Simulation summary

a Zn2Hf2GeSi(012) slab in Pmn21 was studied in r2SCAN, where its surface formation energy equals 1.51 J/m².
ThYLa2N4 in Imma was studied in r2SCAN, where its computed electronic band gap equals 0.00 eV.
Ba7KSb3Te3 in R3 was studied in HSE06, where its computed electronic band gap equals 1.75 eV.
Within r2SCAN, a neutral vacant Fe site in Al10Ni5Fe4 in R-3m is found to have a net magnetic moment of the vacancy supercell relative to the pristine supercell of 0.76 μB.
InPd4Mn in Cmcm was studied in r2SCAN, where its K_0 equals 150 GPa.
Within r2SCAN, Al35BeC26As in Cm is found to have a K_0 of 166 GPa.
an Ac2O3(0001) slab in P-3m1 was studied in r2SCAN, where its surface formation energy equals 0.82 J/m².
Sc2Sn3Bi in I41/amd was studied in r2SCAN, where its K_0 equals 66 GPa.
AlNi2Se4 in R-3m was studied in r2SCAN+rVV10, where its maximum atomic magnetic moment μ_max equals 1.26 μB and its volume magnetization μ_0M equals 0.00 T.
an Al2Ru2Ti(001) slab in I4/mmm was studied in learned potential, on a structure that it relaxed and DFT didn't, where its CO adsorption energy from a machine learning potential (structure relaxed with that potential, not DFT) equals -0.49 eV.
Sn2Mg2Ca2Li2Te7 in R-3m was studied in r2SCAN, where its rigidity modulus equals 24 GPa and its modulus of elasticity equals 61 GPa.
Hf3InB5 in P-6m2 was studied in PBEsol, where its formation energy equals -0.92 eV/atom.
KLa2AuO4 in P-3m1 was studied in derived from the study of a defect (r2SCAN, against HSE06's band edges), and from the study of self-trapping (r2SCAN, with the carrier's self-interaction removed), where its reaction energy for replacement of a hole by a proton equals -0.66 eV.
Within HSE06, In2MgSe4 in I-4 is found to have a net magnetization of 0.00 μ_B/atom.
Sr3Cd3Si4O14 in P1 was studied in r2SCAN, where its V/N equals 14.6 Å^3/atom.
The (0001) surface of Hf5S8 in R-3m (slab: large) was studied in BEEF-vdW, on RPBE's structures, where its energy of adsorption E_ad of hydrogen at the BEEF-vdW level equals -1.01 eV.
Within r2SCANh, Ti15AuCa16O48 in P-1 (remark: the magnetic order is undecided) is found to have a maximum atomic magnetic moment μ_max of 0.38 μB and a volume magnetization μ_0M of 0.01 T.
Within r2SCANh, Cu23BiAgAs7S32 in P-42m is found to have a V/N of 18.5 Å^3/atom.
PbSi2O5 in P21/c was studied in HSE06, where its formation energy equals -2.44 eV/atom.
a GaIn13MnMgLiAs16(001) slab in P1 was studied in r2SCAN+rVV10, where its surface formation energy equals 0.69 J/m².
Within r2SCAN, Zn2HgSi3As6 in I212121 is found to have a formation energy of -0.19 eV/atom.
a ZrGaY4S4(310) slab in I4/m was studied in r2SCAN (remark: on (310), N next to Y, H to Ga and Y), where its r2SCAN NH3(g) dissociative chemisorption barrier equals 0.13 eV, its dissociation barrier of adsorbed NH3 (r2SCAN) equals 1.06 eV and its r2SCAN transition-state energy for NH3 dissociation equals 0.13 eV.
WV3O8 in Cmmm was studied in r2SCAN (remark: the magnetic order is undecided), where its net magnetization equals 0.00 μ_B/atom.
Within PBEsol, Se as a dilute alloying solute in hcp Mg in P63/mmc is found to have a solution energy of Se on the Mg site of -0.84 eV, a solution energy of Se on the Mg site at saturation of 1.69 eV and a ΔV per Se-for-Mg substitution of -4.2 Å^3.